Calculated properties

1. Ba₂ZnWO₆ (Fm3̄m, No. 225): r2SCAN+rVV10 formation enthalpy -2.78 eV per atom
2. GaCrMo₂O₈ (Immm, No. 71): r2SCAN meta-GGA ρ_calc 5.87 g cm⁻³, decomposition energy (negative if stable) 16 meV atom⁻¹, cohesive energy of the solid 5.53 eV per atom
3. Ni2Cu49Ge6 (Cm), (001) surface: r2SCAN meta-GGA adsorption energy of intact H₂O (r²SCAN) -0.62 eV
4. Sr₂HgTiV₂O₁₀ (P1̄, No. 2): B3LYP net magnetization 0.00 μB per atom
5. CsK(SH)(SeH) (P21): r2SCAN+rVV10 theoretical band gap 3.50 eV
6. NaSn₂F₅ (P4₂/nbc, No. 133): r2SCAN meta-GGA elastic shear modulus 13 GPa, modulus of elasticity 33 GPa
7. Ba₇Ta₈O₂₄ (P3̄m1, No. 164): r2SCAN meta-GGA net magnetization 0.00 μB per atom
8. SrBAsO₅ (P3₁, No. 144): r2SCAN meta-GGA elastic shear modulus 51 GPa, modulus of elasticity 130 GPa
9. LiAg₂SbS₄ (I4̄, No. 82): DD-RSH-CAM with spin-orbit coupling theoretical DD-RSH-CAM minimum direct gap minus fundamental gap 0.00 eV
10. Y2Au2In (P4/mbm): r2SCAN meta-GGA net magnetization 0.00 μB per atom
11. ZrCu₄Ag(111) (F4̄3m, No. 216): r2SCAN meta-GGA (remark: on the Ag side of (111), C next to Cu and Zr, H to Ag, Cu and Zr) adsorption energy ΔE_ads of CH₄ dissociated into neighboring fragments, calculated with r2SCAN -0.01 eV
12. BaRu₂O₆ (P3̄1m, No. 162): r2SCAN meta-GGA formation enthalpy -1.67 eV per atom
13. LuAcS3 (Pnma): r2SCAN+rVV10 electron effective mass in the lightest direction 0.84 mₑ, maximum directional electron effective mass 2.02 mₑ, energy separation to the next conduction band at the CBM 0.14 eV, smallest splitting between the lowest and next conduction bands near the conduction band minimum 0.05 eV, absolute CBM offset between spin channels 0.00 eV, hole effective mass in the lightest direction 0.31 mₑ
14. Ag₂InGaTe₂Se₂ (C2, No. 5): HSE06 hybrid DFT theoretical band gap 1.15 eV
15. ordered Ge₀.₅Si₀.₅O₂ (C2, No. 5): r2SCAN meta-GGA elastic shear modulus 35 GPa, modulus of elasticity 80 GPa
16. AlNbO₃ (P6̄2m, No. 189), hydrogen interstitial (Hᵢ): the study of a defect in DD-RSH-CAM (with r2SCAN's lattice and size correction) DD-RSH-CAM formation energy of H_i⁺ at the VBM referenced to H₂ gas 0.70 eV
17. skutterudite Co2Ge3S3 (R-3), (01-12) surface, no spin: r2SCAN meta-GGA (remark: may be polar) surface energy σ 1.27 J/m²
18. BaAcSiO₃N(001) (Pnma, No. 62): r2SCAN meta-GGA (remark: on (001), next to Ac, Ba and N) r2SCAN activation energy for H₂ dissociation from the gas phase 0.01 eV, r²SCAN transition state energy for dissociative chemisorption of H₂ 0.01 eV, adsorption energy ΔE_ads of H₂ dissociated into neighboring fragments, calculated with r2SCAN -0.43 eV
19. LaThB₄C₂(012) (Pbam, No. 55): r2SCAN meta-GGA surface energy σ 1.68 J/m²
20. SiNH (R3m, No. 160): HSE06 hybrid DFT theoretical smallest direct band-gap energy E_g,dir 5.72 eV
21. RbNa2LiSc4O8 (P63/mmc), (0001) surface: HSE06, as a correction to r2SCAN ionization energy of the lowest-energy surface (HSE06) 1.62 eV, E_vac − E_C (HSE06) -3.65 eV
22. AlVSiO₆ (I4̄2d, No. 122): r2SCAN meta-GGA ρ_calc 2.21 g cm⁻³, decomposition energy (negative if stable) 100 meV atom⁻¹, cohesive energy of the solid 6.14 eV per atom
23. Sr24RhSi7O8 (Pm): r2SCAN+rVV10 (remark: the magnetic order is undecided) net magnetization 0.03 μB per atom
24. AcSc₇In₈F₄₈ (R3̄, No. 148): r2SCAN0 net magnetization 0.00 μB per atom
25. SrLaFeMoO₆ (P2₁/c, No. 14): r2SCAN meta-GGA volume 12.4 Å^3/atom
26. La₃CS₂ (I4/mmm, No. 139): r2SCAN+rVV10 theoretical band gap 0.00 eV
27. PtZn₃ (Pm3̄n, No. 223): r2SCAN meta-GGA volume 14.4 Å^3/atom
28. Ca₃C₁₈F₂ (P3m1, No. 156): r2SCAN+rVV10 formation enthalpy -0.57 eV per atom
29. Y₃ScO₆ (R3, No. 146): r2SCAN meta-GGA volume 13.8 Å^3/atom
30. GeO2 (P2/m): a learned potential, on slabs that it relaxed and DFT didn't ⟨γ⟩_Wulff (MLIP-relaxed slabs, not DFT-relaxed) 1.24 J/m², relative area of the predominant {hkl} family on the equilibrium crystal shape (ECS), from MLIP-optimized slabs without DFT reoptimization 31 %, flatness of the Wulff construction from slabs optimized with a machine-learned interatomic potential and not with DFT 1.05, Wulff shape elongation (MLIP-relaxed slabs, no DFT relaxation) 1.88, sphericity Ψ of the Wulff construction from slabs optimized with a machine-learned interatomic potential and not with DFT 0.86
31. CaYO2 (P4/mmm): r2SCAN meta-GGA bulk modulus B_0 138 GPa
32. Cd(NH₃)₂F₂ (C2/m, No. 12): HSE06+D3 wavenumber of the strongest Raman band above 50 cm⁻¹ at the HSE06 level 3399 cm-1, absolute Raman efficiency of the dominant line above 50 cm⁻¹ at the HSE06 level 96.3 10⁻⁹ per cm and steradian, HSE06 differential Raman cross section per unit volume summed over all non-LO lines above 50 cm⁻¹ 297.3 10⁻⁹ per cm and steradian, integrated intensity of the strongest Raman mode normalized to the total spectral area, calculated with HSE06 32 %, HSE06 maximum zone-center phonon frequency without the non-analytical term correction 3531 cm-1